Calculated properties

[DD-RSH-CAM] monoclinic arsenic selenide (As2Se3) (space group C2/m), germanium incorporated on the arsenic sublattice (GeAs), Wyckoff letter i, multiplicity 4, bonded to 6 Se, mean bond length 2.68 Å (remark: this method missed its lab check): (+1/-1) thermodynamic transition level above the valence band edge = 0.47 eV, (+1/-1) thermodynamic transition level below the conduction band edge = 0.46 eV
[PBEsol on r2SCAN+rVV10 geometries] free-standing brookite TiO2(001) slab with 6 cation layers, hkl in the 9.2 × 5.4 × 5.1 Å cell setting, 1 H2O/50 Å² adsorbed on each face (remark: not checked against measurements; sensitive to the arrangement of H): size of the vacuum-level shift from one face to the other = 0.00 eV
[r2SCAN ΔSCF on r2SCAN+rVV10 geometries] adsorbate-free Ru(0001), surface Ru atom (bonded to 9 Ru, and to Si of the adsorbate; 0.1 Å below the adsorbate-free surface's top heavy atom) beside reacted Si2Cl6 (split into ClSi (on Ru), 3 × Cl (on Ru) and Cl2Si (on Ru)), surface coverage 0.99 nm⁻² (remark: its lab check passed, but had no case like this; other products may be lower): Ru 3d5/2 XPS peak position on a Fermi-referenced binding-energy scale calibrated with one measured line = 279.60 eV, XPS chemical shift of Ru 3d5/2 from the substrate component = -0.40 eV, Ru 3d5/2 initial-state shift vs. the substrate line = -0.44 eV, Ru 3d5/2 XPS shift due to final-state effects, measured from the substrate's own peak = 0.04 eV
[transition-state theory on r2SCAN+rVV10] Cl-terminated Si0.5Ge0.5(100)-(2×1) (one Cl per dimer atom), reaction GeH4 → GeH3* + H*, surface cell area 1.22 nm², p = 10 Pa (remark: this method missed its lab check on sticking probabilities; one random arrangement of the alloy; the product can fall back, so it assumes a further step that takes 1 s; with estimated vibrations): log₁₀ of the net reaction rate per surface site (s⁻¹) at 150 °C, side reactions ignored = -18.3, log₁₀ of the net reaction rate per surface site (s⁻¹) at 250 °C, side reactions ignored = -15.4, log₁₀ of the net reaction rate per surface site (s⁻¹) at 350 °C, side reactions ignored = -14.9, log₁₀ of the net reaction rate per surface site (s⁻¹) at 450 °C, side reactions ignored = -14.5
[r²SCAN] alpha-quartz SiO2 (space group P3221), N on O's site next to interstitial F, charge 0, atom: N with 1 F at 1.45 Å and 2 Si at 1.71 Å, part of the defect: ground-state Bader charge of N = -1.21 e
[harmonic transition-state theory on rev-vdW-DF2] reaction Mo(N(CH3)2)* → Mo* + N(CH3)2* on Si-terminated tetragonal MoSi2(112) (remark: this method missed its lab check on barriers; the saddle has no imaginary mode on a rigid slab; the barrier may be too low, as DFT didn't follow the whole path): log10 k_fwd (s⁻¹) at 200 °C = 2.4, log10 k_fwd (s⁻¹) at 300 °C = 4.2, log10 k_fwd (s⁻¹) at 400 °C = 5.5, log10(k_rev/s⁻¹) at 300 °C, per site at unit coverages = 5.9
[ωB97M-V//ωB97X-D3(BJ)] gas-phase dissociative electron attachment e⁻ + SiMe(NH2)2 → Si(NH2)2 + CH3⁻ (remark: not checked against measurements): Eth (thermochemical, 0 K) = 1.47 eV
[ωB97M-V/SMD//B3LYP-D4 with no outer waters] aqueous conversion of [Cr(H2O)6]²⁺ (octahedral, quintet) to [Cr(H2O)5]²⁺ (square pyramidal, quintet), mass-balanced with liquid-phase water (remark: not checked against measurements): ΔG° at 25 °C = 4.2 kJ/mol